Computed values

Task: estimate the HISS result for N occupying the oxygen site in a-In2O3 (site: O, original coordination: 4 In (2.12, 2.15, 2.17, 2.47 Å)) (remark: a learned potential made the glass; not checked against measurements, and a related check on crystals missed; one site in one model; includes a lasting rearrangement of the glass).
Answer: charge-state transition level (+/-) under the CBM 0.59 eV and charge-state transition level (+/-) referenced to the VBM 2.37 eV

Task: estimate the r2SCAN result for Sr_Hf in monoclinic HfO2 (P21/c) (net magnetization 0 μB (q = 0), 1 μB (q = -1), metastable geometry for q = 0) (remark: one charge is never the lowest (negative U); the carrier changes its orbital on the way; the host also self-traps holes; from an extrapolated curve; such barriers missed their lab check, and real ones can be far lower).
Answer: classical hole-capture energy barrier from the crossing of the configuration-coordinate curves, initial charge -1 0.85 eV and Marcus barrier for hole capture in charge state -1 0.96 eV